MgZnTeSe (space group R3m), Li on Mg's site, in the growth that favours it most by r2SCAN+rVV10 with HSE06 band edges => formation energy with Fermi level in mid gap -0.27 eV
barium lanthanum scandium oxide BaLa2Sc2O7 (space group P42/mnm, no. 136), V_O center, Wyckoff 8j, x = 0.3, y = 0.3, z = 0.29 by r2SCAN with HSE06 band edges (remark: further charges may be stable) => transition level above valence band (+2/+1) 3.21 eV, transition level below conduction band (+2/+1) 2.12 eV, transition level above valence band (+1/0) 4.13 eV, transition level below conduction band (+1/0) 1.20 eV